First-principles data

Formula, Space group, Case, Theory, Remark, Result
Co7Rh5, P3m1, "rhodium-site silver (site 4 of 5), doped with 20% silver", PBEsol, -, unit-cell parameter a 2.606 Å; c lattice constant 24.91 Å; avg. dopant–NN distance (12 neighbors) 2.673 Å; relative variation of the volume per atom 1.888 %
Mg4IrPdIn2, P-6m2, -, r2SCAN, -, unit-cell parameter a 4.633 Å; c lattice constant 8.393 Å
Nb2SrBa3O9, P-3m1, "barium-site sodium (12-fold site), 1 in every 9 substituted", r2SCAN, doubtful: the cell's symmetry or starting geometry may have kept it from a lower structure, unit-cell parameter a 5.977 Å; c lattice constant 7.510 Å; avg. dopant–NN distance (12 neighbors) 3.030 Å; relative variation of the volume per atom -1.164 %
Y3LaAs4, Cmmm, -, r2SCAN, -, unit-cell parameter a 8.377 Å; lattice parameter b 11.84 Å; c lattice constant 4.189 Å
Ti2PdZn, I4/mmm, -, r2SCAN, -, unit-cell parameter a 3.898 Å; c lattice constant 8.042 Å
AlMnSi, Pnma, -, r2SCAN, -, unit-cell parameter a 6.014 Å; lattice parameter b 3.022 Å; c lattice constant 7.819 Å
SnGeSi4N8, I-4, -, HSE06, -, unit-cell parameter a 6.635 Å; c lattice constant 6.740 Å
Pb2TlKBr6, R3, -, r2SCAN, -, unit-cell parameter a 8.093 Å; c lattice constant 20.41 Å